CoRu3Cu4 in #99 by revTPSS (remark: doubtful: it includes the strain energy of another functional's geometry) => formation energy 0.17 eV per atom